Simulation summary

- silicon, defect pair of substitutional tin and substitutional boron, charge -1, C3v symmetry, local vibrational mode: the highest of 2, 2-fold degenerate: PBEsol at r²SCAN's lattice harmonic wavenumber for a supercell of 64 lattice sites with single-k-point sampling 658 cm⁻¹
- amorphous SiO2 with 4.1 OH/nm², band of the Si-O stretch of OH bonded to Si (the 2nd highest in wavenumber of 3 such; one mode per cell) at the reacting site after the step O-SiHCl2* + H2O → O-SiHCl(OH)* + HCl (earlier: SiHCl3 binds at O-H and loses Cl as HCl), lateral cell size 1.5 nm²: rev-vdW-DF2 (remark: such values missed their lab check in r2SCAN+rVV10; one small patch, and a learned potential made the glass; the product may have lower forms) harm. freq. 959 cm⁻¹
- beta-silicon nitride [P6_3/m], defect pair of a magnesium dopant on a silicon site and a carbon dopant on a silicon site, charge -2, C1 symmetry, local vibrational mode: the 3rd highest of 3 found about its light atoms, mostly of atoms other than the defect's C, in a phonon gap: PBEsol at r²SCAN's lattice (remark: its lab check passed, but had no case like this; further local modes may be missing) harm. freq. 776 cm⁻¹